Simulation summary

[HSE] tetragonal SnVO4 [No. 109], (110) face, 6.9 Å thin film (remark: doubtful: it includes the strain energy of another functional's geometry): surface energy = 1.12 J/m²
[HSE] tetragonal VTi4Ge3 [No. 140], (101) face, 11.1 Å thin film: work function = 3.81 eV